Simulation summary

Ni(111) with adsorbed HBr and no other surface species or termination layer, 1.20 intact molecules per nm² | r2SCAN+rVV10 (remark: at best metastable, as a reacted form is lower in r2SCAN+rVV10) | E_def(surface): 0.04 eV | deformation energy of the adsorbate: 0.00 eV | interaction energy of the deformed adsorbate and surface: -0.45 eV | ΔE_c,nl on adsorption (nonlocal dispersion term): -0.20 eV | ΔZPE_ads: 0.02 eV | top harmonic vibrational wavenumber of the adsorbate: 2471 cm-1
Si(CH3)2(OH)(a) → Si(CH3)(OH)(a) + CH3(a) on the ruthenium (0001) surface | r2SCAN+rVV10//rev-vdW-DF2 (remark: not checked against measurements) | Δ_rE for separately adsorbed species: -0.43 eV
a-InGaZnO (In:Ga:Zn = 1:3:6), O atom (bonded to 1 Ga and 2 Zn; 2.01 Å from the defect) at interstitial H (charge -1; as a hydroxyl; nearest metals Zn at 2.5 Å, Zn at 2.6 Å, Zn at 2.7 Å, Ga at 2.8 Å and Ga at 2.8 Å) | HSE06 on r2SCAN geometries (remark: such values missed their lab check; a learned potential made the glass; metals trap two of the electrons, and in HSE06 such forms are almost never as stable as charge +1) | NQCC C_Q for ¹⁷O: 5.21 MHz
F-terminated Si(100)-(2×1) (one F per dimer atom), surface Si atom (bonded to F and 2 Si, and to C of the adsorbate; 1.4 Å below the adsorbate-free surface's top heavy atom; one of 2 alike) beside reacted CO (inserted into a surface Si-Si bond), at a coverage of 0.85/nm² | r2SCAN ΔSCF on r2SCAN+rVV10 geometries (remark: other products may be lower) | Si 2p3/2 core ionization energy (relative to the vacuum level of the surface with no adsorbate, calibrated using one experimental peak): 106.70 eV | ΔE_B(Si 2p3/2) relative to the substrate line: 1.16 eV | initial-state contribution to the Si 2p3/2 core-level shift relative to the substrate peak: 0.60 eV | Si 2p3/2 XPS shift due to final-state effects, measured from the substrate's own peak: 0.56 eV
tetragonal (P42/nmc) ZrO2 with Y on 3.12% of the cation sites and F on 1.56% of the anion sites, stress-free, one quasi-random Zr31YO63F cell | r2SCAN+rVV10 (remark: this method missed its lab check) | energy relative to the polar orthorhombic Pca2_1 phase: 27.9 meV per formula unit
hydrogenated amorphous silicon carbonitride (a-SiCN:H, 39 at.% H, Si36N22C28H54 cell), reaction Si-H + H2S → Si-SH + H2 of one molecule with one Si-H bond, at one 1.5 Å bond picked for a low transition state, with the attacked Si bonded to 2 H, 1 N and 1 C, and the leaving H to 1 Si, before the molecule comes | r2SCAN+rVV10 (remark: the glass is a bond-switching model) | atoms-in-molecules (AIM) charge on the Si undergoing attack: 2.79 e | Bader charge of the leaving hydrogen: -0.68 e
3C-SiC (space group F-43m), Na on Si's site, neutral, 3 unpaired electrons | r2SCAN + T-matrix (remark: not checked against measurements; leaves out scattering by the defect's spin or reorientation; the change in the bonds probably reaches beyond the atoms calculated) | phonon-scattering resonance frequency f_res: 5.2 THz
a-SiOC (9 at.% C, H-free, Si42C10O64 supercell), reaction Si-C + H2 → Si-H + H-C of one molecule with one Si-C bond, r(Si–C) = 2.05 Å, one bond selected for low E_TS, attacked Si CN = 2 (O) + 2 (C), leaving C CN = 4 (Si), θ(Si–C–Si) = 100°/101°/113° to this bond | PBE0-D3(BJ) on r2SCAN+rVV10 geometries (remark: the same calculation in r2SCAN+rVV10 missed its lab check on reaction energies; the glass is a bond-switching model) | Δ_rE relative to the infinitely separated molecule and glass, negative if exoergic: -0.29 eV
Al(111) + 3.6 F/nm² (adsorbed on the bare surface), A = 0.83 nm² per surface cell | r2SCAN+rVV10 (remark: a rebuilt layer, which a real surface needn't reach; from a provisional projection) | mean ICOHP of the intact Al–Al back bonds before modification, for surface Al bonded to 1 F of the added atoms: -1.97 eV | average back-bond ICOHP to Al after surface modification (unbroken bonds, surface Al with 1 added F): -1.77 eV
clean (10-10) surface of AlN following HF adsorption to a coverage of 9.7 molecules/nm², A = 0.93 nm² per surface cell | RPBE//r2SCAN+rVV10 (remark: a rebuilt layer, which a real surface needn't reach) | surface-modification-induced change in vacuum level relative to the electrostatic potential at the slab center: 1.12 eV
bare m-HfO2(-111) surface, C atom (in CHO2; bonded to H and 2 O) of reacted HCOOH (split into CHO2 (on Hf) and H (on O)), at a coverage of 0.76/nm² | r2SCAN on r2SCAN+rVV10 geometries (remark: other products may be lower) | net Bader charge of the carbon atom in the ground state: 1.66 e
monoclinic P21/c ZrO2 doped with 6.25% Ti on the cation sites, in-plane lattice fixed to the polar phase's (001) plane at -2% biaxial strain, most stable orientation of this phase, one Zr30Ti2O64 special quasirandom structure | HSE06 on r2SCAN+rVV10 geometries (remark: not checked against measurements) | top of the occupied states relative to that of the polar orthorhombic Pca2_1 film, anion-aligned: -0.11 eV | conduction band minimum relative to that of the polar Pca21 film (aligned at the anions): -0.03 eV
gaseous HN3⁻, doublet, anion of: hydrazoic acid | ωB97X-D3(BJ) (remark: the ion is at best metastable) | harmonic vibrational wavenumber (mode 1 of 6, in increasing order): 577 cm-1 | harmonic vibrational wavenumber (mode 2 of 6, in increasing order): 675 cm-1 | harmonic vibrational wavenumber (mode 3 of 6, in increasing order): 1039 cm-1 | harmonic vibrational wavenumber (mode 4 of 6, in increasing order): 1398 cm-1 | harmonic vibrational wavenumber (mode 5 of 6, in increasing order): 1704 cm-1 | harmonic vibrational wavenumber (mode 6 of 6, in increasing order): 3422 cm-1
C3H11N2⁺ dissolved in water, singlet, protonated at amine N; ligand, in any protonation state: 1,3-diaminopropane | B3LYP-D4/C-PCM with no outer waters | highest normal-mode frequency (harmonic): 3565 cm-1
β-Si3N4(0001) (6.0 NH2/nm², 6.0 NH/nm²), surface N atom (bonded to 2 H and Si, and to Zn of the adsorbate; level with the adsorbate-free surface's top heavy atom) beside intact adsorbed ZnMe2, at a coverage of 0.67/nm² | r2SCAN+rVV10 | interatomic distance between bonded N and H atoms: 1.02 Å | interatomic distance between bonded N and Si atoms: 1.76 Å | r(N_surf–Zn_ads): 2.20 Å
gaseous Nb(NtBu)(OiPr)3 | PBE0-D3(BJ) | r(Nb-N) between the central atom and the ligand: 1.758 Å | r(Nb-O) between the central atom and the ligand: 1.897 Å | IAO charge on the central Nb: 1.56 e | atoms-in-molecules (AIM) charge of the central Nb atom: 2.61 e
Si2N2O (space group Cmc21), vacancy of Si next to interstitial H, charge -3, C1 symmetry, local vibrational mode: the only one, mainly a stretch of O-H | PBEsol at r2SCAN's lattice (remark: rough, as the stretch pulls hard on its neighbours) | harmonic vibrational wavenumber: 2465 cm-1
W (110), bare, reaction [C2H3O2]* + Mo(C6H6)2 → [C2H3O2]Mo(C6H6)* + C6H6 at a full inhibitor layer of acetic acid (bound by AcOH → C2H3O2* + ½ H2; 7.4 per nm²), slab cell with a surface area of 1.48 nm² | optB88-vdW//r2SCAN+rVV10 (remark: not checked against measurements; a lower path may exist; from a constrained structure, not a true saddle) | activation energy from the adsorbed state: 2.46 eV
α-quartz silica (space group P3221), substitutional Ga impurity at the Si site (GaSi), spin-polarized, total moment 2 μB at charge state +1 and 1 μB at charge state 0, not the lowest-energy structure but a metastable one at charge state 0 | DD-r2SCAN (remark: from an extrapolated curve; such barriers missed their lab check, and real ones can be far lower) | hole capture barrier E_b (classical, CCD, initial charge state q = 0): 0.03 eV
bcc Mo(001) / Si-terminated C11b MoSi2(001) junction, listed bottom to top, strain ≤ 0.8%, close-packed rows parallel | r2SCAN meta-GGA (remark: this method missed its lab check; an idealized interface; it has moments that may be an artifact) | work of adhesion between bottom Mo and top MoSi2: 5.33 J/m²
amorphous InGaZnO4 of low density (5.53 g/cm³), O atom (bonded to 2 Ga and 1 Zn; 2.95 Å from the defect) at an O vacancy (charge +2; the missing O was bonded to 1 In, 2 Ga and 1 Zn; nearest metals Ga at 2.1 Å, Ga at 2.2 Å, In at 2.5 Å, Zn at 2.8 Å and Ga at 3.7 Å) | r2SCAN meta-GGA (remark: not checked against measurements; a learned potential made the glass; without the cell's charged background, about 0.2 eV higher per unit of positive charge; with the core hole its sign may differ) | O 1s binding energy shift in the initial-state approximation, relative to the O mean in the pristine film: 0.44 eV | initial-state O 1s core-level binding energy shift relative to the same atom in the defect-free structure: 0.15 eV
gas-phase dissociation (CH2SiH2)2 → C2H7Si2 (SMILES [CH]1[SiH2]C[SiH2]1) + H, parent molecule: 1,3-disilacyclobutane | PBE0-D3(BJ)//ωB97X-D3(BJ) (remark: not checked against measurements) | bond cleavage energy at 0 K: 4.05 eV
one Cs atom on free-standing pristine monolayer 1T-PtSe2, where it lands | r2SCAN+rVV10 | Cs Bader charge: 0.87 e | r_min(Cs–Se): 3.55 Å
reaction Ni(cyclo[CCHCHCHCH])* → Ni* + cyclo[CCHCHCHCH]* on Ni/Si-terminated NiSi(111) | harmonic transition-state theory on RPBE//rev-vdW-DF2 (remark: the saddle is mainly another motion than the bond's breaking) | base-10 logarithm of the forward reaction rate constant in s⁻¹ at 200 °C: 3.4 | base-10 logarithm of the forward reaction rate constant in s⁻¹ at 300 °C: 5.1 | base-10 logarithm of the forward reaction rate constant in s⁻¹ at 400 °C: 6.3 | log10 k_b (s⁻¹ per site, unit coverages) at 300 °C: 6.2
HZO (space group Pc), Si–O complex (Si_Hf–O_i), polar orthorhombic polymorph, (001) planes occupied alternately by hafnium and zirconium, defect of net charge +2 at the oxygen position 2.13 to 2.25 Å from 2 Hf and 2.13 to 2.26 Å from 2 Zr | r2SCAN meta-GGA (remark: such values missed their lab check, which had only other elements) | Hf 4f binding energy shift relative to defect-free bulk in the initial-state approximation (single atom 2.6 Å from the defect centre): 0.00 eV | initial-state Zr 3d core-level binding-energy shift relative to the perfect crystal (single atom 2.7 Å from the defect center, lower value of the 2 inequivalent sites at that distance): 0.19 eV | initial-state chemical shift of the zirconium 3d binding energy, referenced to the perfect lattice, for the atom with the higher value of 2 distinct kinds lying 2.7 Å from the centre of the defect: 0.33 eV | Zr 3d binding energy shift relative to defect-free bulk in the initial-state approximation (single atom 5.0 Å from the defect centre): 0.48 eV
MoOBr4* on Si-terminated t-MoSi2(112) | r2SCAN+rVV10//rev-vdW-DF2 (remark: the same calculation in rev-vdW-DF2 missed its lab check; the surface itself rearranges; some starts fell apart, so it may be short-lived) | E_ads (negative if bound): -3.99 eV | formation energy w.r.t. Mo(s) + HBr(g) + H2O(g) + H2(g): -4.95 eV
MoO2(CH3)Br adsorbed on Mo(110) | rev-vdW-DF2 | shortest bond from adsorbate Mo to surface Mo: 2.48 Å | nearest-neighbour Br_ads–Mo_surf distance: 2.81 Å | nearest-neighbour C_ads–Mo_surf distance: 2.54 Å | nearest-neighbour H_ads–Mo_surf distance: 2.13 Å | nearest-neighbour O_ads–Mo_surf distance: 2.09 Å | Mo–Br bond length in the adsorbate: 2.65 Å
In–N bond cleavage in In(OH)F(H2O)-NHIn(OH)2(H2O) (a cluster model of InN) by OH⁻ in aqueous solution, hydrolysis reaction, 3 additional explicit waters, etchant concentration 1 mol/L | ωB97M-V/C-PCM//B3LYP-D4 (remark: this method missed its lab check; includes the metal's uptake of water; the metal may hold too few waters; forms with a further bridge, which can be much lower, were left out) | G(reactant complex) − G(separated reactants) at 25 °C: -78.3 kJ/mol | ΔG‡ (In–N cleavage, 25 °C, vs. separated reactants): -29.6 kJ/mol | G_rel of the product complex (25 °C, reference: infinitely separated reactants): -53.0 kJ/mol
clean NiAl(110) vs. a-HfO2 with 6.7 OH/nm², initial uptake of MoO2Cl2 with no inhibitor, under 10 Pa of precursor | transition-state theory on optB88-vdW//r2SCAN+rVV10 (no better than guessing on published processes) (remark: r2SCAN+rVV10 missed its lab check on sticking probabilities; first steps on ideal surfaces, not a film's selectivity; one patch of a glass that a learned potential made; the limits are for a further step that takes 1 s or no time; this approach missed its lab check on selectivity; uptake on NiAl(110) may be too high) | lower-bound log₁₀ uptake-rate ratio, NiAl(110)/HfO2, at 550 °C: -3.6 | upper bound of the log10 uptake-rate ratio of NiAl(110) to HfO2 at 550 °C: 0.1
dissociation of adsorbed CHCCCH2CHCO into adsorbed CHCCCH2CHC and O on Rh(211) | r2SCAN+rVV10//rev-vdW-DF2 (remark: not checked against measurements; the slab's lower magnetic state isn't used) | Δ_rE for separately adsorbed species: -0.48 eV
a single Rh adatom on Cu(100) | GGA-PBEsol (remark: the same calculation in r2SCAN+rVV10 missed its lab check on barriers) | ΔE_hop, easy direction: 0.974 eV | exchange diffusion barrier with a surface atom: 0.783 eV
h-boron nitride, substitutional Nb impurity at the B site (NbB) | DD-RSH-CAM | q_max (stable charge states): 2 e | lower end of the stable charge-state range: -2 e